Simulation summary

Cu₃Ba₂LiO₆ (Fmmm) by r2SCAN -> mean Bader charge (Li) 0.91 e, mean Bader charge (Ba) 1.60 e, mean Bader charge (Cu) 1.02 e, mean Bader charge (O) -1.19 e